Calculated properties

According to QSGW, cubic Xe [Im-3m] (P = 1 GPa) has a photon energy at which the absorption coefficient reaches 10 μm⁻¹ of 10.42 eV, a power reflection coefficient at 589 nm of 4.292 %, a real part of the complex refractive index at 589 nm of 1.523, an Im(ñ) at 589 nm of 0.000, a real part of the complex refractive index at 193 nm of 1.630 and an Im(ñ) at 193 nm of 0.000. Measurements on Xe (solid, Fm-3m) at ambient pressure find a refractive index of 1.49 (40 K).
At the r2SCAN+rVV10 level, rock-salt CaO [Fm-3m] shows a photon energy at which the absorption coefficient reaches 10 μm⁻¹ of 4.737 eV, a power reflection coefficient at 589 nm of 10.01 %, a real part of the complex refractive index at 589 nm of 1.925, an Im(ñ) at 589 nm of 0.000, a real part of the complex refractive index at 193 nm of 2.237 and an Im(ñ) at 193 nm of 0.582. Experiment gives it a refractive index of 1.8396 (cubic, single crystal, at 589 nm, 298 K).